We ran r2SCAN+rVV10 on the band of the wag of NH2 bonded to Si (3 modes per cell) at the reacting site before the step N-H* + SiMe3(NMe2) → N-SiMe3* + HNMe2 on NH2/H-terminated Si(100)-(2×1) (one of each per dimer, all NH2 on the same side of the dimer row) (A_cell = 1.2 nm²) (remark: not checked against measurements) and found that its absolute IR intensity A per cell (E-field perpendicular to the surface) is 150 km/mol.